BN (space group F-43m), silicon-silicon pair (SiB–SiB), charge state +1, total spin 1/2, approximate point group C2v by PBEsol on HSE06 geometries → net spin on all the B atoms 0.29 electrons, net spin on all the N atoms 0.33 electrons, net spin on all the Si atoms 0.37 electrons